cubic nickel orthotitanate in Fd-3m; r²SCAN+U; Ni 3d electron count per atom (filled states): 8.2; barycentre of the filled part of the Ni 3d band referenced to the valence band edge Ev: -2.78 eV; Ti 3d electron count per atom (filled states): 2.0; barycentre of the filled part of the Ti 3d band referenced to the valence band edge Ev: -3.50 eV; O 2p electron count per atom (filled states): 5.1; barycentre of the filled part of the O 2p band referenced to the valence band edge Ev: -3.31 eV